compound, system, theory, remark, result
reaction Ti(cyclo[CCHCHCHCH])(Cp)* → Ti(Cp)* + cyclo[CCHCHCHCH]* on Si/Ti-terminated C54-TiSi2(131) (axes a < b < c), -, RPBE//rev-vdW-DF2, "an adsorbate's ring lies on the surface, and has nearly left its metal; the saddle has no imaginary mode on a rigid slab", activation barrier from the adsorbed reactant 0.48 eV
reaction Ni(iPr-amd)2* → Ni(iPr-amd)* + iPr-amd* on Ni/Si-terminated NiSi(010) (axes b < a < c), "iPr-amd: N,N'-diisopropylacetamidinate", RPBE//rev-vdW-DF2, "the surface itself rearranges; may include a sideways shift of the top layer, which this method favours", activation barrier from the adsorbed reactant 0.87 eV
reaction H2O2* → 2 OH* on Ir(111) precovered with 1.9 hfac per nm², "1.61 nm² cell, hfac: hexafluoroacetylacetonate", r²SCAN+rVV10//rev-vdW-DF2, the same calculation in rev-vdW-DF2 missed its lab check on clean surfaces' barriers; an adsorbed state may be short-lived; the saddle has no imaginary mode on a rigid slab; the saddle is mainly another motion than the bond's breaking; the top lies below the separated reactants or products, activation barrier from the adsorbed reactant -0.01 eV
reaction RhCp(CO)2* → RhCp(CO)* + CO* on Rh(211) precovered with 11.2 H per nm², 1.78 nm² cell, rev-vdW-DF2, "this method missed its lab check on clean surfaces' barriers; an adsorbate's ring lies on the surface, and has nearly left its metal", activation barrier from the adsorbed reactant 0.22 eV
the reaction MoH2Cp2* → MoH2(cyclo[CCHCHCHCH])(Cp)* + H* on Mo(321) precovered with 1.8 (Cp) per nm², 1.67 nm² cell, rev-vdW-DF2, "this method missed its lab check on clean surfaces' barriers; an adsorbate's ring lies on the surface, and has nearly left its metal; an adsorbed state may be short-lived; it may split as it lands", activation barrier from the adsorbed reactant 0.56 eV
decomposition of WOF₄* to WF₄* + O* over silicon-terminated tetragonal WSi₂(112) with preadsorbed tungsten (18.5 atoms/nm²), 1.24 nm² cell, RPBE//rev-vdW-DF2, "an adsorbed state may be short-lived; it may split as it lands; the barrier may be too high, as the path starts above the reactants' lowest state; the surface itself rearranges; the layer is metastable; further bonds break past the saddle", activation barrier from the adsorbed reactant 1.04 eV
Ru(CH₂CHCHCH₂)(CO)₃* → Ru(CH₂CHCHCH)(CO)₃* + H* on Ru(0001) precovered with 1.9 CH₂CHCHCH₂/nm², 1.59 nm² cell, RPBE//rev-vdW-DF2, a ligand is bound by another atom than usual, activation barrier from the adsorbed reactant 0.36 eV
the reaction AlHI* → AlI* + H* on Al-terminated D023-ZrAl3(110), -, RPBE//rev-vdW-DF2, -, activation barrier from the adsorbed reactant 0.26 eV
reaction Al(N(CH3)2)(hfac)* → Al(hfac)* + N(CH3)2* on Al/Cu-terminated θ-CuAl2(101), hfac: hexafluoroacetylacetonate, r²SCAN+rVV10//rev-vdW-DF2, the same calculation in rev-vdW-DF2 missed its lab check, activation barrier from the adsorbed reactant 1.08 eV
"AlH₂I* → AlH₂* + I* step on the (001) face of Al/Cu-terminated η2-CuAl, indexed with b < c < a", -, optB88-vdW//rev-vdW-DF2, the same calculation in rev-vdW-DF2 missed its lab check, activation barrier from the adsorbed reactant 0.12 eV; energy of the transition state relative to the gas-phase reactant -2.12 eV
reaction SiH₃CH₃* → CH₃* + SiH₃* on Si-terminated tetragonal MoSi₂(112) precovered with 1.8 C₆H₆ per nm², 1.65 nm² cell, rev-vdW-DF2, this method missed its lab check on clean surfaces' barriers, activation barrier from the adsorbed reactant 1.62 eV; energy of the transition state relative to the gas-phase reactant 1.20 eV
breakdown of CHC(CH)O already adsorbed on Al/Ru-terminated RuAl(110) into CHCO* and CH*, -, rev-vdW-DF2, this method missed its lab check, activation barrier from the adsorbed reactant 0.43 eV
SiH₂Cl₂(a) → SiH₂Cl(a) + Cl(a) on Si-terminated CoSi₂(111) predosed to a coverage of 5.4 Co atoms/nm², 1.12 nm² cell, RPBE//rev-vdW-DF2, "an adsorbed state may be short-lived; it may split as it lands; the barrier may be far too high, as the path may not begin at the reactant's lowest pose; the program warned about an electronic state", activation barrier from the adsorbed reactant 1.77 eV
decomposition of surface-bound Al(CH₃)₂Cl₂ to surface-bound Al(CH₃)Cl₂ and CH₃ on aluminum-terminated Ni₂Al₃(101̄1), -, rev-vdW-DF2, this method missed its lab check, activation barrier from the adsorbed reactant 0.38 eV
the reaction C2H4* → 2 CH2* on Si-terminated HfSi(210) (axes b < c < a), -, optB88-vdW//rev-vdW-DF2, the same calculation in rev-vdW-DF2 missed its lab check, activation barrier from the adsorbed reactant 1.34 eV; energy of the transition state relative to the gas-phase reactant 0.49 eV
splitting of chemisorbed SiFI₃ into adsorbed SiFI₂ and an iodine adatom on Si-terminated Mo₅Si₃(110), -, RPBE//rev-vdW-DF2, "the reactant is unbound in this method, so this means little", activation barrier from the adsorbed reactant 0.09 eV
SiH₃CH₃(ads) → SiH₂CH₃(ads) + H(ads) over Si-precovered (14.4 per nm²) Ru/Si-terminated RuSi(110) of the CsCl type, 0.97 nm² cell, r²SCAN+rVV10//rev-vdW-DF2, the same calculation in rev-vdW-DF2 missed its lab check on clean surfaces' barriers, activation barrier from the adsorbed reactant 0.76 eV; energy of the transition state relative to the gas-phase reactant 0.46 eV
reaction Zr(cyclo[C(CH2)CHCHCHCH])(MeCp)* → Zr(MeCp)* + cyclo[C(CH2)CHCHCHCH]* on Si-terminated ZrSi2(021) (axes c < a < b), -, rev-vdW-DF2, "this method missed its lab check; a lower path, on which other bonds change too, may exist; only an estimate, as no saddle converged", activation barrier from the adsorbed reactant 1.57 eV